According to DFT (r2SCAN), the (210) surface of rock-salt NaCl in Fm-3m (ending in half a plane of NaCl over NaCl) has a Cl surface-atom displacement along the outward normal, referenced to the slab center of 0.04 Å and a Na surface-atom displacement along the outward normal, referenced to the slab center of -0.11 Å.

According to DFT (r2SCAN), rhombohedral Bi<sub>6</sub>ZrO<sub>12</sub>(14-50) surface in R-3 (2 O termination above 2 O and Bi<sub>6</sub>ZrO<sub>4</sub>) has an O surface-atom displacement along the outward normal, referenced to the slab center of -0.59 Å.